Simulation summary

Calculations on Tl₂Si₂O₇ [#12] with G0W0 from r2SCAN (with r2SCAN's spin-orbit coupling added) yield a calculated least direct gap by G0W0 with spin-orbit coupling of 3.73 eV and a calculated excess of the least direct gap over the band gap by G0W0 with spin-orbit coupling of 0.58 eV.

Calculations on NaBaHfSbO₆ [#216] with HSE06 hybrid DFT yield a calculated band gap of 5.4 eV.

Calculations on Be₇O₆S [#146] with r2SCAN with spin-orbit coupling yield a band gap with spin-orbit coupling in r2SCAN of 5.86 eV.

With r2SCAN meta-GGA, we obtain for RaBa₁₂O₆(O₂)₇ [#139] a formation energy of -2.3 eV/atom.